DFT results

| Compound | Space group | Case | Theory | Remark | Axial hyperfine parameter b of ⁹¹Zr (defined by A∥ = a + 2b) [MHz] |
|---|---|---|---|---|---|
| monoclinic zirconium oxide | P2$_1$/c | (Cl$_{\mathrm{O}}$–Va$_{\mathrm{O}}$) defect complex, charge 0, spin 1/2, on the O site with 3 Zr at a mean 2.09 Å and the O site with 3 Zr at a mean 2.09 Å, about C1 symmetry, nucleus: Zr with 7 O at 2.06 to 2.25 Å, 3.36 Å from the atom with the most spin | HSE06 | hardly checked against measurements for such a metal; the orbital term is left out, and may be large; the isotropic part lacks core polarization | 0.67 |
| ordered Hf$_{0.5}$Zr$_{0.5}$O$_2$ | Pc | W$_{\mathrm{Hf}}$, polar orthorhombic phase, Hf and Zr in alternate (001) planes, charge -2, spin 1, about C1 symmetry, nucleus: Zr with 7 O at 2.04 to 2.27 Å, 3.42 Å from the atom with the most spin | HSE06 | hardly checked against measurements for such a metal; this charge is never the stable one; the isotropic part lacks core polarization | 0.46 |